DFT results

initially bare m-HfO$_{2}$($\bar{1}$11) after adsorption of 3.1 HCl/nm², reaction HCl(g) → HCl(surface, split or whole), cell area 1.31 nm² by RPBE//r²SCAN+rVV10 (remark: not checked against measurements; a rebuilt layer, which a real surface needn't reach) → mean energy of reaction for building up this coverage from zero -1.10 eV, mean differential reaction energy over the coverage step from 1.5 per nm² to this coverage -0.98 eV
gas-phase protolysis Ir(EtCp)(chd) + HCOOH → Ir(HCOO)(chd) + EtCpH, EtCpH: 1-ethylcyclopentadiene, chd: 1,3-cyclohexadiene by r²SCAN-D4//ωB97X-D3(BJ) (remark: the same calculation in ωB97M-V missed its lab check on transition metals' reaction enthalpies) → reaction enthalpy ΔH$_{r}$ (298 K) 106.3 kJ/mol
a-Al$_{2}$O$_{3}$ with an OH site density of 7.2 sites/nm², B2H6 adsorbed, in-plane cell area 1.11 nm², pressure of the gas 10 Pa by transition-state theory on HSE06-D3(BJ)//r²SCAN+rVV10 (remark: not checked against measurements; includes a surface proton's move; one patch of a glass that a learned potential made; the slab has a lower form) → log₁₀ of the equilibrium fractional surface coverage of the undissociated molecule at 250 °C, reactions excluded -6.1
C at the (11-24)[1-100] symmetric tilt grain boundary in hcp Ru, 1.55 solute atoms per nm² by RPBE (remark: the same calculation in r2SCAN missed its lab check) → segregation energy at the most stable site, relative to the most stable site in bulk Ru (negative = bound) -1.26 eV
clean Cu(111), surface Cu atom (bonded to 9 Cu, and to Si of the adsorbate; level with the adsorbate-free surface's top heavy atom; Cu-Cu 2.49 to 2.59 Å, Cu-adsorbate Si 2.28 Å) beside the adsorbed product of the step SiH2Cl2 → SiH2Cl* + Cl*, adsorbed at a surface density of 1.14 × 10¹⁴ per cm² by r²SCAN on r²SCAN+rVV10 geometries (remark: the product may have lower forms) → Bader effective charge of copper in the ground state -0.16 e, Bader charge on Cu in the core-hole state, including the charge of the hole 0.37 e
the reaction cyclo[CCCH2CH2CCHCH2CH2]* + O* → cyclo[CCCH2CH2CCCH2CH2]* + OH* on Ir(211) by harmonic transition-state theory on r²SCAN+rVV10//rev-vdW-DF2 (remark: the same calculation in rev-vdW-DF2 missed its lab check on barriers; a much lower path may exist) → lg(k$_{f}$/s⁻¹) at 200 °C, site-normalised, unit coverages -8.8, lg(k$_{f}$/s⁻¹) at 300 °C, site-normalised, unit coverages -5.0, lg(k$_{f}$/s⁻¹) at 400 °C, site-normalised, unit coverages -2.3, log10 of the reverse rate constant in s⁻¹ at 300 °C, per site at unit coverages -3.5
cyclo[CCHCHCHCHCH] adsorbed on Si-terminated C54-TiSi2(111) precovered with 18.4 Si per nm², A = 1.36 nm² by rev-vdW-DF2 (remark: the surface itself rearranges; the layer rearranges into a lower form than its reference; an adsorbed state may be short-lived; the layer is metastable) → q$_{ads}$ (Bader) -0.68 e, ΔΦ$_{ads}$ -0.08 eV, wavenumber of the stiffest harmonic adsorbate mode 3098 cm^-1
CH$_{3}$CHCH$_{2}$(ads) → CH$_{3}$CHCH(ads) + H(ads) on hexagonal MoSi$_{2}$(10$\bar{1}$1) (Si termination) by r²SCAN+rVV10//rev-vdW-DF2 (remark: the same calculation in rev-vdW-DF2 missed its lab check) → reaction barrier measured from the adsorbed reactant 0.81 eV, apparent activation energy relative to the gas-phase reactant -0.82 eV
surface-bound IrF$_{3}$ on IrSi (011) in the b < a < c axis setting, Si-terminated by RPBE//rev-vdW-DF2 (remark: the same calculation in rev-vdW-DF2 missed its lab check on binding energies; some starts fell apart, so it may be short-lived) → harmonic Gibbs free energy of adsorption at 10 Pa and 200 °C -2.67 eV, harmonic Gibbs free energy of adsorption at 10 Pa and 300 °C -2.37 eV, harmonic Gibbs free energy of adsorption at 10 Pa and 400 °C -2.09 eV
SiC (space group F-43m), C vacancy at the C core of the Lomer edge dislocation, Burgers vector 1/2⟨110⟩, line along ⟨110⟩, glide plane (001), core structure: 5/7 ring, one defect per 12.3 Å of line by r²SCAN (remark: this method missed its lab check in Si; the crystal between the cell's cores is strongly sheared) → E$_{b}$ to the dislocation (q = +2, E$_{b}$ > 0 attractive) 1.40 eV, E$_{b}$ to the dislocation (q = +1, E$_{b}$ > 0 attractive) 1.73 eV, E$_{b}$ to the dislocation (q = 0, E$_{b}$ > 0 attractive) 2.22 eV
reaction PF$_{2}$Br(g) + e⁻ → PFBr⁻(g) + F(g) by CCSD(T)//ωB97X-D3(BJ) (remark: not checked against measurements) → thermochemical threshold at 0 K 3.88 eV
(100) germanium with a 2×1 dimer reconstruction and every dimer atom singly Cl-terminated, etch step (*Ge)2(*GeCl)GeCl + MeOH(g) → (*Ge)2(*GeCl)Ge(OCH3) + HCl(g) (MeOH replacing Cl), in-plane cell area of 1.28 nm² by HSE06-D3(BJ)//r²SCAN+rVV10 (remark: r2SCAN+rVV10 missed its lab check on barriers; the saddle may be that of another motion) → E$_{act}$ (adsorbed reactants → TS) 0.70 eV, transition-state energy relative to the separated reactants 0.41 eV, backward activation energy E$_{a}$,b (adsorbed products as reference) 0.13 eV, overall energy barrier (largest increase from any state to a subsequent one, including desorption) 0.83 eV
N on O's site in amorphous In-Ga-Zn oxide (In:Ga:Zn = 3:1:2), at an O site originally bonded to Ga at 1.85 Å, Zn at 2.02 Å, Zn at 2.05 Å, In at 2.11 Å, Fermi level at the conduction band minimum, against ½N2 and ½O2 by r²SCAN (remark: a learned potential made the glass; not checked against measurements, and a related check on crystals missed; one site in one model) → ΔE$_{f}$ (charge -1) 4.36 eV
polar orthorhombic (Pca21) HfO2 with Y on 12.5% of the cation sites and Ta on 12.5% of the cation sites, stress-free, one quasi-random Hf24Y4Ta4O64 cell, single domain, axis 1 the long one and 3 along the polarization as counted from fluorite by r²SCAN+rVV10 (remark: not checked against measurements) → piezoelectric charge constant d33 -2.5 pm/V, piezoelectric charge constant d31 -3.4 pm/V, piezoelectric charge constant d32 -1.7 pm/V, piezoelectric charge constant d15 -2.9 pm/V, piezoelectric charge constant d24 7.6 pm/V, d33,f piezo coefficient of a clamped thin film (c-axis direction) -4.11 pm/V
first transition state in the aqueous cleavage of the Si-O bond of Si(OH)2-O in the ring Si(OH)2O(SiH2O) (a cluster model of strained SiO2) by F⁻, 3 further explicit waters, etchant at 1 mol/L, associative path; at this point: Si-F forms by ωB97M-V/SMD//B3LYP-D4 → Si(central)–O(leaving) Wiberg index 0.64, IAO atomic charge at the Si centre 1.90 e, intrinsic atomic orbital (IAO) charge of the departing oxygen -1.04 e, forming-bond Si–F Wiberg index 0.12
an isolated pair of neutral W and Re atoms, lowest electronic state found, spin-unrestricted by scalar-relativistic r²SCAN → number of spin-up minus spin-down electrons with the atoms 0.45 Å apart 1, number of spin-up minus spin-down electrons with the atoms 0.5 Å apart 1, number of spin-up minus spin-down electrons with the atoms 0.7 Å apart 3, number of spin-up minus spin-down electrons with the atoms 0.8 Å apart 3, number of spin-up minus spin-down electrons with the atoms 1.2 Å apart 1, number of spin-up minus spin-down electrons with the atoms 1.3 Å apart 1
gaseous AlCpCl2, name: dichloro(cyclopentadienyl)aluminium by ωB97M-V//ωB97X-D3(BJ) → change in cation energy upon geometry optimization from the neutral structure -0.49 eV
L21 ScPd$_{2}$Ga, geometry optimized at the r²SCAN level by LAK + Boltzmann transport with a constant relaxation time (remark: the same calculation in r2SCAN missed its lab check on Hall coefficients for a constant mean free path; the lattice has imaginary phonons at 295 K in one or more functionals) → ordinary low-field Hall coefficient R$_{H}$ at 295 K (negative for electrons) 0.437 ×10⁻¹⁰ m³/C
a-SiO$_{2}$ terminated by OH at an areal density of 4.1 nm⁻², band of the O-H stretch of hydrogen-bonded OH bonded to Si (the higher in wavenumber of 2 such; one mode per cell) at the reacting site after the step O-H* + O-Hf(C5H5)(NMe2)2* → (O)2Hf(C5H5)(NMe2)* + HNMe2 (earlier: HfCp(NMe2)3 binds at O-H and loses NMe2 as HNMe2), simulation cell of 1.5 nm² by GGA-PBEsol (remark: such values missed their lab check in r2SCAN+rVV10; one small patch, and a learned potential made the glass; the product may have lower forms) → harmonic frequency ω 3087 cm^-1
gas-phase ion-pair formation e⁻ + InMePh → InPh⁺ + CH3⁻ + e⁻ by PBE0-D3(BJ)//ωB97X-D3(BJ) (remark: not checked against measurements) → thermochemical threshold at 0 K 8.34 eV
the reaction Ir(Me-amd)(CO)2* → Ir(CO)2* + Me-amd* on Al/Ir-terminated IrAl(110), Me-amd: N,N'-dimethylacetamidinate by harmonic transition-state theory on RPBE//rev-vdW-DF2 → lg(k$_{fwd}$/s⁻¹) at 200 °C 10.7, lg(k$_{fwd}$/s⁻¹) at 300 °C 11.0, lg(k$_{fwd}$/s⁻¹) at 400 °C 11.3, log10 of the reverse rate constant in s⁻¹ at 300 °C, per site at unit coverages 4.0, log10 of the fraction of gas-phase collisions with the surface that lead to reaction at 300 °C -2.4
Zr$_{5}$CuSb$_{3}$ (space group P6$_{3}$/mcm), geometry optimized at the r²SCAN level by LAK → Sharvin conductance per unit area through the (0001) plane 0.458 ×10¹⁵ S/m², Sharvin conductance per unit area through the (10$\bar{1}$0) plane 0.219 ×10¹⁵ S/m², Sharvin conductance per unit area through the (11$\bar{2}$0) plane 0.223 ×10¹⁵ S/m², Sharvin conductance per unit area through the (10$\bar{1}$1) plane 0.395 ×10¹⁵ S/m²
bare NiSi(010), in the setting Pnma, whose b is the shortest axis, surface Ni atom (bonded to 4 Si, and to C of the adsorbate; 0.3 Å above the adsorbate-free surface's top heavy atom) beside reacted Cr(CO)6 (split into C5CrO5 (on Ni and Si) and CO (on Ni)), coverage 0.89 per nm² by PBEsol ΔSCF on r²SCAN+rVV10 geometries (remark: its lab check passed, but had no case like this; the thin slab distorts; the surface is metastable, as it has a lower form; other products may be lower) → Ni 2p3/2 CLS relative to the substrate component -0.37 eV
e + MnI(CO) → CO + MnI+ + 2e (dissociative ionization, gas phase) by B2GP-PLYP-D3(BJ)//ωB97X-D3(BJ) (remark: not checked against measurements; spin-contaminated) → thermochemical threshold at 0 K 7.86 eV